Computed values

Formula	Space group	Case	Theory	Remark	Result
adsorbed Ta(HI)(NH)I2 species on the N-terminated (10-11) facet of ε-phase TaN	-	-	rev-vdW-DF2	some starts fell apart, so it may be short-lived	net QTAIM charge on the adsorbate -0.56 e; ΔΦ (after minus before adsorption) at one adsorbate per 1.12 nm² -0.68 eV; largest harmonic frequency of the adsorbed species 3208 1/cm
gaseous AlMeI	-	name: iodo(methyl)aluminium	ωB97M-V//ωB97X-D3(BJ)	-	Al 3s contribution to the orbital occupied by the extra electron at the optimized anion geometry 39 %; Al 3p contribution to the orbital occupied by the extra electron at the optimized anion geometry 27 %; C 2p contribution to the orbital occupied by the extra electron at the optimized anion geometry 11 %; I 5p contribution to the orbital occupied by the extra electron at the optimized anion geometry 11 %; portion of the geometry-optimised anion's extra-electron orbital falling outside the shells occupied in the free atoms 6 %; rms radius of the added electron's orbital at the anion equilibrium geometry 2.2 Å
Si2 Ti1	Fddd	substitutional Ge impurity at the Ti site, cell axes in order of increasing length a, b, c	RPBE + defect scattering theory	not checked against measurements	direction-averaged residual resistivity per atomic percent in the dilute limit 34.5 μΩ cm per at.%
the reaction MoO2(C2H4)I* → MoO2I* + C2H4* on Mo(110)	-	-	optB88-vdW//rev-vdW-DF2	this method puts whole depositions too far uphill; a bond is so stretched that an adsorbate may be little more than its pieces	reaction energy at infinite separation of the adsorbed species -0.43 eV